Compound; System; Functional; Remark; Activation energy from the adsorbed state [eV]; ETS relative to the separated reactants [eV]
amorphous HfO2 with 6.7 OH per nm² after the reaction O-H* + MoCp2H2 → O-MoH(C5H5)2* + H2; reaction MoH(C5H5)2* + H2 → MoH2(C5H5)* + CpH, 1.19 nm² periodic slab model; r²SCAN+rVV10; "not checked against measurements; a lower path may exist; one patch of a glass that a learned potential made; the reference surface relaxed to a lower form"; 1.85; 1.74